- AgGaTe2 in I-42d: DFT-r2SCAN electronic permittivity 9.99, lowest optical vibration at Γ 30 cm⁻¹, highest vibration at Γ, with the longitudinal shift 213 cm⁻¹, largest principal static permittivity 12.6; vs observed: electronic permittivity 11.86 (in the basal plane, 300 K)